{"compound": "Sn3In3Au4Sb2", "space_group": "Cm, monoclinic", "system": "neutral Sb-on-Au antisite defect (Sb_Au) (next to 5 In and 3 Sb), 36-atom supercell, referenced to the pure elements", "method": "DFT-r2SCAN", "formation energy E_f [eV]": 1.4}
{"compound": "RuZr6Te2", "space_group": "P31m, trigonal", "system": "neutral Te self-interstitial (Te_i), 27-atom supercell, referenced to the pure elements", "method": "DFT-PBEsol", "formation energy E_f [eV]": 2.5}
{"compound": "Zr5N5O2", "space_group": "C2/m", "system": "neutral Zr vacancy (next to 5 N and 1 O), 36-atom cell, from the pure elements", "method": "BLYP", "remark": "doubtful: it includes the strain energy of another functional's geometry", "formation energy E_f [eV]": 5.7}
{"compound": "ordered Zr0.2Ti0.8S2", "space_group": "P-3m1, trigonal", "system": "neutral O interstitial (O_i), 45-atom supercell, referenced to the pure elements", "method": "rVV10", "formation energy E_f [eV]": -1.1}
{"compound": "CsAuTe2Se", "space_group": "C2/c", "system": "neutral Te vacancy, 40-atom cell, from the pure elements", "method": "WC", "remark": "doubtful: it includes the strain energy of another functional's geometry", "formation energy E_f [eV]": 0.3}
{"compound": "Cu4Pt3", "space_group": "R3, rhombohedral", "system": "neutral Cu vacancy (V_Cu) (site 1 of 2), Pt-rich environment, 28 atoms per supercell", "method": "r2SCAN+SOC", "formation energy E_f [eV]": 1.1}
{"compound": "MoCrPt14", "space_group": "P4/mmm", "system": "neutral Cr-on-Pt antisite (site 3 of 5), 32-atom cell, from the pure elements", "method": "DFT-r2SCAN", "formation energy E_f [eV]": -0.8}
{"compound": "Hg3Cs2Se4", "space_group": "C2/m, monoclinic", "system": "neutral Cs self-interstitial (Cs_i), 36-atom supercell, referenced to the pure elements", "method": "DFT-PBEsol", "formation energy E_f [eV]": 0.1}